First-principles data

1. TaIr3Al2 (space group P4/mmm, #123): DFT-PBEsol ab-plane ρ × λ 11.20 10⁻¹⁶ Ω m², c-axis resistivity scaling figure of merit (ρ0λ) 13.34 10⁻¹⁶ Ω m², Poisson's ratio (Hill) 0.271, isotropic aggregate VP 5.368 km s⁻¹, polycrystalline transverse sound velocity 3.008 km s⁻¹, ΘD (elastic) 412.8 K
2. Ta2WNb2 (space group I4mm): DFT-PBEsol ab-plane ρ × λ 4.601 10⁻¹⁶ Ω m², c-axis resistivity scaling figure of merit (ρ0λ) 6.453 10⁻¹⁶ Ω m², Poisson's ratio (Hill) 0.388, isotropic aggregate VP 4.481 km s⁻¹, polycrystalline transverse sound velocity 1.916 km s⁻¹, ΘD (elastic) 250.1 K